Computed values

- Ru in Fm-3m: GGA-PBEsol average DOS within approximately ±0.4 eV of the Fermi level 1.061 states/eV per atom, G<sub>H</sub> 205.2 GPa, aggregate Young's modulus Y (VRH) 513.4 GPa, c<sub>11</sub> 521.0 GPa, c<sub>12</sub> 255.3 GPa, c<sub>44</sub> 274.5 GPa; vs measured: Ru (P63/mmc): shear modulus 172 GPa, Young's modulus 412 GPa